HfMoSn₂Se₈ (C2/m, no. 12), free-standing 2D crystal, layer number N = 1 by r²SCAN+rVV10 (remark: not the ground state) → DOS near E_F (about ±0.2 eV) 0.272 states/eV per atom, spin polarization ratio near the Fermi energy 50.73 %, highest spin magnetic moment among all atomic sites 1.681 Bohr magnetons
CaGa₄O₇ (C2/c, no. 15), Hg on the Ga site (HgGa) (site 2 of 2), site fraction 1/8 by HSE06 (remark: doubtful: it includes the strain energy of another functional's geometry) → energy of substitution 6.74 eV
Fe₆CoPd₅ (Immm, no. 71) by PET-OMat-S (machine-learned potential) (remark: without LO-TO splitting) → top zone-centre optical mode 236 cm^-1
Ta₂NbWS₈ (P3m1, no. 156), P on the S site (PS) (site 4 of 8), site fraction 1/32 by HSE06 (remark: doubtful: it includes the strain energy of another functional's geometry) → energy of substitution 2.03 eV
alpha-PbO₂, Sc on the Pb site (ScPb), site fraction 1/8 by PBEsol → energy of substitution -5.05 eV
Fr₂Se (Fm3̄m, no. 225), (110)-oriented surface, 11.9 Å thick film by HSEsol → electron affinity 1.60 eV
K2Na2HgAs2 (R-3m), (0001) surface, 9.4 Å film by PBEsol → E_vac − E_VBM 2.17 eV
BaIrIn₄ (Pmma, no. 51) by PBEsol → DOS near E_F (about ±0.4 eV) 0.348 states/eV per atom
BaRuP (P4/nmm) by PET-OMat-S (machine-learned potential) → C11 124.2 GPa, C12 35.80 GPa, C13 0.59 GPa, C33 1.26 GPa, C44 0.07 GPa
In₄HgSe₃ (Pmn2₁, no. 31), (010)-oriented surface, 8.0 Å thick film by r²SCAN+D4 → E_vac − E_VBM 4.22 eV
trirutile ZnTa₂O₆, (100)-oriented surface, 7.1 Å thick film by PBEsol → surface energy σ 1.04 J m⁻²
Ag₃MnF₇ (Cm, no. 8) by PBEsol → min. optical phonon freq. at Γ (imag. as negative) 28.64 cm^-1
Sb₄Se₃Te₃ (Immm, no. 71), (001)-oriented surface, 10.8 Å thick film by r2SCAN → surface energy σ 0.12 J m⁻²
Sc₅GeSe₅ (C2/m, no. 12), (100)-oriented surface, 17.1 Å thick film by r²SCAN+SOC → DOS near E_F (about ±0.2 eV) 0.346 states/eV per atom
MgScPd₄Ga₂ (R3̄m, no. 166) by SevenNet-0 (machine-learned potential) → min. optical phonon freq. at Γ (imag. as negative) 43.14 cm^-1
BaLaAgS₃ (Cmcm, no. 63), Cl on the S site (ClS) (5-fold site), site fraction 1/18 by r²SCAN+SOC (remark: doubtful: it includes the strain energy of another functional's geometry) → energy of substitution 0.49 eV